DFT results

Task: estimate the HSE result for Na3Y2NpS6 (C2/m).
Answer: theoretical least direct gap 2.15 eV

Q: What does r2SCAN+U give for CoMn2Fe3(PO4)6 (P1)?
A: The electron mass (at 19° from the normal to the ac plane) is 4.5 m_e and the electron mass (along a) is 8.0 m_e.

Task: estimate the r2SCAN + SOC result for CaCo2Si (R-3m).
Answer: magnetic anisotropy constant -0.58 MJ/m³, magnetic anisotropy energy -0.13 meV per magnetic atom and spin magnetisation 0.50 T

Q: What does r²SCAN give for Sc2Zr3In3 (Pmmm)?
A: The field gradient Vzz (Sc) is 1.79 ×10²¹ V/m², the field gradient's asymmetry (Sc) is 0.82, the quadrupole coupling size (Sc) is 9.52 MHz and the highest NQR line (Sc) is 1.89 MHz.